{"formula": "ordered Ba0.25Sr0.75LiSb", "sg": "C2/m", "xc": "PBEsol", "calculated band gap [eV]": 0.6}
{"formula": "CaBiAsO6", "sg": "P312", "case": "biaxial ε_∥ = -1%, (11-20) plane", "xc": "RS-DDH", "calculated band gap [eV]": 4.0}
{"formula": "InNiSe2", "sg": "P-6m2", "xc": "HSE06", "calculated band gap [eV]": 0.0}
{"formula": "Sr2ScSbO6", "sg": "C2/m", "xc": "MS2", "calculated band gap [eV]": 4.3}